| Formula | Space group | Case | Method | Remark | Result |
|---|---|---|---|---|---|
| baddeleyite-type hafnium oxide | - | N_{O} defect, CN = 3 O site, charge +4, 1 unpaired electron, N relaxed away from the lattice site (vacancy plus neighbouring interstitial-like), free-carrier scattering neglected, 1e20 defects per cm³ | r2SCAN + T-matrix and Boltzmann transport | this method missed its lab check on dopants that give free carriers; leaves out scattering by the defect's spin or reorientation; the host's anharmonic force constants fit less well than usual | average defect scattering rate of 1.5 THz phonons from mass contrast alone 0.00015 ns⁻¹; average defect scattering rate of 2 THz phonons from mass contrast alone 0.00045 ns⁻¹; average defect scattering rate of 3 THz phonons from mass contrast alone 0.0024 ns⁻¹; average defect scattering rate of 4 THz phonons from mass contrast alone 0.016 ns⁻¹; average defect scattering rate of 6 THz phonons from mass contrast alone 0.28 ns⁻¹; average defect scattering rate of 8 THz phonons from mass contrast alone 5.3 ns⁻¹ |
| ZnInGaO4 | R3m | Ge on In's site, ordered model, charge +1, no free-carrier scattering, 1e20 defects/cm³ | PBEsol (partly with r2SCAN force constants) + T-matrix and Boltzmann transport | the same calculation in r2SCAN missed its lab check on dopants that give free carriers; the real, disordered material conducts heat much less well | average defect scattering rate of 3 THz phonons from mass contrast alone 9.2 ns⁻¹ |
| 4H-silicon carbide | P6₃mc | Ca_{C} defect, 4H, h-site C, charge +3, 1 unpaired electron, off-site relaxation of Ca, defect density 1e20 cm⁻³, without scattering by free carriers | PBEsol (partly with r2SCAN force constants) + T-matrix and Boltzmann transport | the same calculation in r2SCAN missed its lab check on dopants that give free carriers; leaves out scattering by the defect's spin or reorientation; rough, as its electronic state depends on the k-points | average defect scattering rate of 2 THz phonons from mass contrast alone 0.087 ns⁻¹; average defect scattering rate of 3 THz phonons from mass contrast alone 0.49 ns⁻¹; average defect scattering rate of 4 THz phonons from mass contrast alone 1.9 ns⁻¹; average defect scattering rate of 6 THz phonons from mass contrast alone 18 ns⁻¹; average defect scattering rate of 8 THz phonons from mass contrast alone 65 ns⁻¹; average defect scattering rate of 12 THz phonons from mass contrast alone 28 ns⁻¹ |